Calculated properties

| formula | space group | case | theory | remark | result |
|---|---|---|---|---|---|
| HfZrO4 | Pc | Mg on Hf's site next to Ti on Hf's site, polar orthorhombic phase, Hf and Zr in alternate (001) planes, charge -1, spin 1/2, about C1 symmetry, nucleus: O with 1 Mg at 2.10 Å, 1 Hf at 2.28 Å and 1 Zr at 2.29 Å, with the most spin | DD-PBE0 on HSE06 geometries | this charge is never the stable one | isotropic ¹⁷O hyperfine coupling a -44.1 MHz; axial ¹⁷O hyperfine coupling b (A∥ = a + 2b) -126 MHz; quadrupole coupling eQVzz/h of ¹⁷O -14.5 MHz; net spin on the atom (in its Voronoi cell) 0.852 electrons |
| amorphous Ga-Zn-O with Ga:Zn = 1:1 | - | O atom (neighbours Zn at 1.86 Å (which has 3 O), Ga at 1.87 Å (4 O), Zn at 1.92 Å (4 O)), non-defective cell, melt-quench realization 5, spectrum broadened by 1 eV, photon energies calibrated using the experimental ZnO peak | r2SCAN with half a core hole | such values missed their lab check; a learned potential made the glass | onset of the O K-edge absorption (where the cross-section reaches 0.25 Mb) 531.85 eV; centroid of the O K-edge absorption (over 528 to 548 eV) 539.31 eV; peak energy of the O K-edge absorption (1st of 4 peaks) 534.4 eV; peak energy of the O K-edge absorption (2nd of 4 peaks) 538.1 eV; peak energy of the O K-edge absorption (3rd of 4 peaks) 542.9 eV; peak energy of the O K-edge absorption (4th of 4 peaks) 545.4 eV |
| reaction Rh(C2H4)2(acac)(g) + 43/6 O3(g) → Rh(s) + 7 CO2(g) + 2 CO(g) + 15/2 H2O(g) | - | acac: acetylacetonate | optB88-vdW//rev-vdW-DF2 | this method missed its lab check, putting depositions too far uphill | electronic reaction energy -52.52 eV; reaction free energy with each gas at 1 bar (200 °C) -58.06 eV; reaction free energy with each gas at 1 bar (300 °C) -59.24 eV; reaction free energy with each gas at 1 bar (400 °C) -60.40 eV |
| amorphous In-Zn-O with In:Zn = 2:1 | - | In atom (bonded to 5 O; 3.92 Å from the defect) at an O vacancy holding two H (charge +2; as one H on metal and a hydroxyl; the missing O was bonded to 4 In; nearest metals In at 1.9 Å, In at 2.4 Å, In at 2.5 Å, In at 2.9 Å and Zn at 3.5 Å) | DFT (r2SCAN) | such values missed their lab check, which had only other elements; a learned potential made the glass | quadrupole coupling C_Q of ¹¹⁵In 348 MHz; field-gradient asymmetry η 0.30 |
| InGaAs2 | - | recoiling In atom, CuAu-ordered zinc blende structure, bonded to 4 As, 144-atom cell at 0 K, kicked about 3° off [001], 50° from pointing at a bonded neighbour, on a line that passes 2.0 Å from the As atom 1.7 Å ahead, one trajectory after a recoil of 18.8 eV | r2SCAN molecular dynamics | - | distance of the struck atom from its site (at 7.02 fs) 0.39 Å; distance of the struck atom from its site (at 11.13 fs) 0.62 Å; distance of the struck atom from its site (at 15.36 fs) 0.84 Å; distance of the struck atom from its site (at 22.02 fs) 1.17 Å; distance of the struck atom from its site (at 33.93 fs) 1.73 Å; distance of the struck atom from its site (at 49.04 fs) 2.40 Å |
| octafluorocyclobutane adsorbed on Si(100)-(2×1), with one NH2 and one H on each dimer, and every NH2 on the same side of the row | - | intact molecule, surface coverage 0.85 nm^-2 | r2SCAN+rVV10 | - | net Bader charge on the adsorbate -0.05 e; vacuum level shift on adsorption 0.00 eV |
| clean (111) surface of iridium | - | Sn atom (bonded to Ir of the surface) of intact adsorbed SnCl4, coverage 0.98 × 10¹⁴ cm⁻² | RPBE ΔSCF on r2SCAN+rVV10 geometries | its lab check passed, but had no case like this; partly dissociated, with a bond stretched by over 18%; its calibration, in a metal, may not carry over; at best metastable, as a reacted form is lower | core-level Sn 3d5/2 binding energy (from the Fermi level, calibrated to one measured line) 485.20 eV |
| RuTi | Pm-3m | O migration by the interstitial mechanism, at the highest saddle for diffusion in three dimensions, O next to 2 Ti and 3 Ru | DFT (r2SCAN) | rough, from a coarse k-mesh | relaxation volume 11.1 Å³ |